DFT results

When the etch step (*O)SiF3 + H(g) → *O• + SiHF3(g) (H• breaking the last Si-O back bond, from the Si side; once the site has reacted with 1 HF) on α-quartz SiO2(0001) with 9.7 × 10¹⁴ F atoms/cm² (simulation cell of 1.44 nm²) is calculated with transition-state theory on rev-vdW-DF2//r2SCAN+rVV10 (remark: r2SCAN+rVV10 missed its lab check on barriers; a lower path may exist; semilocal DFT tends to lower or remove radicals' barriers), the log10 of the reaction rate per free site in s⁻¹ from the gas phase at 1 Torr and 25 °C is -24.6, the log10 of the reaction rate per free site in s⁻¹ from the gas phase at 1 Torr and 250 °C is -11.8 and the log10 of the reaction rate per free site in s⁻¹ from the gas phase at 1 Torr and 600 °C is -5.1. We ran transition-state theory on r2SCAN+rVV10 on the etch step (*Ge)SiH2Cl + H2O(g) → *GeH + SiH2Cl(OH)(g) (H2O breaking the last Si-Ge back bond) on (111)-oriented germanium in which every top surface atom carries one H atom (simulation cell of 1.25 nm²) (remark: this method missed its lab check on barriers) and found that its log10 of the reaction rate per free site in s⁻¹ from the gas phase at 1 Torr and 25 °C is -14.9, its log10 of the reaction rate per free site in s⁻¹ from the gas phase at 1 Torr and 250 °C is -7.9, its log10 of the reaction rate per free site in s⁻¹ from the gas phase at 1 Torr and 600 °C is -4.1, its decadic logarithm of the barrier-crossing rate constant in s⁻¹ from the adsorbed state at 25 °C is -8.5 and its decadic logarithm of the barrier-crossing rate constant in s⁻¹ from the adsorbed state at 250 °C is -0.6. We ran transition-state theory on r2SCAN+rVV10 on the etch step (*N)2Si(OH)2 + H2O(g) → (*N)Si(OH)3 + *NH (H2O breaking the Si-N back bond, with a neighbouring group of the surface as the proton's relay; once the site has reacted with 1 H2O) on β-phase Si3N4 (10-10) surface functionalized with NH2 at 4.5 groups/nm² and NH at 4.5 groups/nm² (simulation cell of 1.32 nm²) (remark: this method missed its lab check on barriers) and found that its log10 of the reaction rate per free site in s⁻¹ from the gas phase at 1 Torr and 250 °C is -8.8, its log10 of the reaction rate per free site in s⁻¹ from the gas phase at 1 Torr and 600 °C is -4.2, its decadic logarithm of the barrier-crossing rate constant in s⁻¹ from the adsorbed state at 25 °C is -17.3, its decadic logarithm of the barrier-crossing rate constant in s⁻¹ from the adsorbed state at 250 °C is -4.6 and its decadic logarithm of the barrier-crossing rate constant in s⁻¹ from the adsorbed state at 600 °C is 2.1.